First-principles data

a-InGaZnO4 with OH coverage of 6.9 nm⁻², surface O atom (bonded to Zn and Ga, and to C of the adsorbate; 0.5 Å below the adsorbate-free surface's top heavy atom) beside intact adsorbed C2H4, coverage 0.86 per nm² / HSE06 ΔSCF on r²SCAN+rVV10 geometries (remark: its lab check passed, but had no case like this; one small patch, and a learned potential made the glass; the surface is metastable, as it has a lower form; a bond of the surface opens) / O 1s binding energy (referenced to the vacuum level of the adsorbate-free surface, calibrated to one measured line): 536.28 eV / oxygen 1s core-electron binding energy shift (ΔCEBE) from the same level in the substrate: 1.74 eV
single H2O molecule on freestanding graphene with a pore formed by removing two fused rings (ten carbons) and capping each of the 8 edge atoms with one H / r²SCAN+rVV10 / ΔZPE at the permeation transition state relative to the gas phase: 0.049 eV